Calculated properties

Ge:Sb (30 nm, 2×10¹⁹ cm⁻³) on Ge:Ga (1×10¹⁶ cm⁻³) annealed for 0.0135 s at 780 °C by r2SCAN solubilities by mass action, with pair-diffusion equations -> active dopant concentration at zero depth 1.23 10¹⁹ cm⁻³
GaN doped with magnesium (10^15.7 cm⁻³) and indium (10^19 cm⁻³) and annealed at 850 °C following growth at 1400 °C in 10^0 bar of hydrogen with anion share 1 by r2SCAN (remark: hydrogen from H2 or its compound with the anion, whichever gives it the lower chemical potential) -> 300 K Fermi level 0.263 eV, thermal ionisation energy of the acceptor 0.218 eV